DFT results

Task: estimate the r2SCAN result for CuGeO₂ (space group P4/nmm, #129) (at 7.5 GPa).
Answer: electronic density of states near the Fermi level (within about 0.2 eV) 0.287 states/eV per atom